Computed values

GdCuMnGe$_2$ in #119, -3.6% biaxial strain in the (100) plane / HSE06 (remark: without LO-TO splitting) / highest Γ-point phonon frequency: 281 cm⁻¹
half-Heusler HfRhBi / LDA (remark: without LO-TO splitting) / highest Γ-point phonon frequency: 194 cm⁻¹